Simulation summary

| Crystal | Symmetry | System | Theory | Remark | Result |
|---|---|---|---|---|---|
| interstitial O₂ in a-InGaZnO with In:Ga:Zn = 3:1:1 | - | void-edge site that at charge 0 holds triplet O₂ bound end-on to In, O–In = 2.59 Å, distal O not bonded to a metal | HISS | a learned potential made the glass; not checked against measurements, and a related check on crystals missed; one site in one model; includes a lasting rearrangement of the glass | correlation energy U including structural relaxation 0.45 eV |
| gas-phase ion-pair formation e⁻ + TaCl4(dmae) → TaCl4⁻ + dmae⁺ (rearranged) + e⁻ | - | dmae: 2-dimethylaminoethoxo | ωB97M-V//ωB97X-D3(BJ) | not checked against measurements; a ground state's spin is unsure | thermodynamic energy threshold E_thr at 0 K 7.81 eV |
| oxygen vacancy occupied by one hydrogen atom in amorphous InGaZnO₄ (quench rate 3 K/ps) | - | q = 0, H–In = 1.81 Å, H–Zn = 1.81 Å, nearest O at 2.63 Å from H | r²SCAN | a learned potential made the glass | net atomic charge of H from Bader analysis -0.41 e |
| gas-phase reaction SiH(NMe2)3 + H2O → Si(NMe2)3(OH) + H2 | - | - | transition-state theory on PBE0-D3(BJ) | not checked against measurements; the barrier from the reactants' complex may be much higher | log10(k′/s⁻¹), with k′ the pseudo-first-order rate constant at 100 Pa co-reactant and 200 °C -13.5; log10(k′/s⁻¹), with k′ the pseudo-first-order rate constant at 100 Pa co-reactant and 300 °C -10.8; log10(k′/s⁻¹), with k′ the pseudo-first-order rate constant at 100 Pa co-reactant and 400 °C -8.9 |
| nitrogen substituting for oxygen together with added hydrogen near the amorphous Al₂O₃/amorphous InGaZn₄O₇ interface | - | 6.4 Å from interface 1 on the amorphous InGaZn₄O₇ side | r²SCAN | one site in one model; includes a wider rearrangement of the stack; its depth differs with its charge; not checked against measurements | energy gain on capture of a free H atom (positive if bound) without change of the charge state +3 3.86 eV |
| gas-phase reaction ZnCl(OH) → ZnCl + OH | - | - | ωB97M-V//PBE0-D3(BJ) | not checked against measurements | reaction enthalpy for bond cleavage at 298 K 404.0 kJ/mol; Gibbs free energy of reaction at 298 K and 1 bar 362 kJ/mol; Gibbs free energy of reaction at 500 K and 1 bar 333 kJ/mol; Gibbs free energy of reaction at 700 K and 1 bar 305 kJ/mol |
| amorphous InGaZnO_x (In/Ga/Zn molar ratio 1/3/6) | - | Ga atom (neighbours O at 1.79, 1.79, 1.85 and 1.93 Å; nearest metal Zn at 2.84 Å), undefected host, quenched structure no. 2 | r²SCAN | not checked against measurements; a learned potential made the glass | initial-state gallium 1s core-electron binding energy minus its mean value in the film without defects 0.03 eV |
| gas-phase dissociative electron attachment e⁻ + EtNH2 → C2H5 + NH2⁻ | - | parent molecule: ethylamine | CCSD(T)//ωB97X-D3(BJ) | not checked against measurements | thermodynamic energy threshold E_thr at 0 K 2.84 eV |
| Si₀.₅Ge₀.₅(100)-(2×1):Cl (one Cl per dimer atom) | - | etch step (*Ge)(*Si)(*SiCl)GeCl + HCl(g) → (*Ge)(*SiCl)GeCl2 + *SiH (HCl breaking the Ge-Si back bond), at the Ge that starts bonded to Cl at 2.16, Si at 2.41, Si at 2.47 and Ge at 2.44 Å, whose 2.41 Å bond breaks, 1.22 nm² cell | RPBE//r2SCAN+rVV10 | not checked against measurements; one random arrangement of the alloy | reactant adsorption energy (negative if bound) 0.07 eV; energy change on forming the product from the separated reactants at the most favourable site identified 1.01 eV |
| clean Cu(100) | - | surface Cu atom (bonded to H and 8 Cu, and to Si of the adsorbate; 0.1 Å above the adsorbate-free surface's top heavy atom; Cu-Cu 2.45 to 2.68 Å, Cu-adsorbate Si 2.41 Å) beside reacted SiH4 (split into SiH2 (on Cu) and 2 × H (on Cu)), 0.99 nm⁻² coverage | PBEsol ΔSCF on r2SCAN+rVV10 geometries | its lab check passed, but had no case like this; other products may be lower | Cu 2p3/2 core-level binding energy relative to EF (calibrated against one experimental peak) 932.95 eV; Cu 2p3/2 chemical shift referenced to the substrate's own Cu 2p3/2 line 0.14 eV |
| cubic boron arsenide | F4̄3m, cubic | tungsten atom occupying a boron lattice site | DD-RSH-CAM | - | upper limit of the stable charge-state range 1 e; minimum stable charge state -1 e |
| monolayer H-terminated Si(111) (one H per top Si atom) after adsorbing 5.2 HCl molecules per nm² | - | reaction HCl(g) → HCl(surface, split or whole), surface unit cell of 1.15 nm² | HSE06//r2SCAN+rVV10 | r2SCAN+rVV10 missed its lab check on metals; a rebuilt layer, which a real surface needn't reach | mean energy of reaction for building up this coverage from zero -0.52 eV; average ΔE of reaction over the coverage range from 3.5 per nm² to the present coverage -0.61 eV |
| reaction Cu(dmap)2(g) + 4 [AlH(CH3)2]2(g) → CuAl2(s) + 2 Al(dmap)(CH3)2(g) + 4 Al(CH3)3(g) + 4 H2(g) | - | dmap: 1-dimethylamino-2-propoxide | ωB97M-V with measured sublimation enthalpies and rev-vdW-DF2's formation energy of the solid | this method missed its lab check | 298 K reaction enthalpy -2.84 eV |
| ordered Hf₀.₅Zr₀.₅O₂ | Pc, monoclinic | cobalt atom occupying a hafnium lattice site, net magnetization 4 μB (q = +1), 5 μB (q = 0), metastable geometry for q = +1 | r²SCAN | the same atoms are lower as another defect; may be a broken-symmetry spin state; a lower electronic state was found; the spin is unsure; the host also self-traps holes; from an extrapolated curve; such barriers missed their lab check, and real ones can be far lower | hole capture barrier from Marcus theory (initial charge state 0) 0.11 eV |
| gaseous V(NH2)2 | - | name: diamidovanadium | ωB97M-V//ωB97X-D3(BJ) | not checked against measurements; spin-contaminated | vertical electron affinity (VEA) 0.24 eV |
| surface-bound SiCl₂SiCl₃ on (101̄1)-oriented hexagonal MoSi₂ with silicon termination | - | - | RPBE//rev-vdW-DF2 | the same calculation in rev-vdW-DF2 missed its lab check | formation energy taking HCl(g), SiH₄(g) and H₂(g) as reference states -2.92 eV |